First-principles data

monoclinic ScBi3V2O9 [C2/m] was studied in MACE-MPA-0 (machine-learned potential), where its lowest optical phonon at the zone centre (negative if imaginary) equals -166.6 cm⁻¹. monoclinic SiGe5O12 [Cm] was studied in GGA-PBEsol, where its volume equals 14.6 Å³/atom. Within r2SCAN meta-GGA, La2FeScSe6 [Fm-3m] (on the lattice of La2FeAlSe6) is found to have a density of states within about 0.2 eV of the Fermi level of 0.542 states/eV per atom and a spin polarisation near the Fermi level of -88.69 %. tetragonal Lu3Co2Zn [P4/mmm] was studied in HSE06 hybrid DFT, where its density of states within about 0.2 eV of the Fermi level equals 0.490 states/eV per atom, its spin polarisation near the Fermi level equals 11.40 % and its largest spin moment on one atom equals 1.608 μB. Within rev-vdW-DF2, rhombohedral CdBi2S4 [R-3m] (+1.5% uniaxial strain along [1-100]) is found to have an electron effective mass of 0.21 m_e. tetragonal HfZrRuNi [P4mm] was studied in SevenNet-l3i5 (machine-learned potential), where its formation energy equals -0.57 eV/atom. Within HLE17, monoclinic Cs2Hg2Te3 [C2/m] is found to have a calculated smallest direct gap of 0.595 eV. ZrSi2 [Cmcm] (+2.25% uniaxial strain along [100], other dimensions held) was studied in MVS, where its calculated band gap equals 0.00 eV. Measurements on unstrained ZrSi2 (Cmcm) find a band gap of 0 eV (metallic, no gap).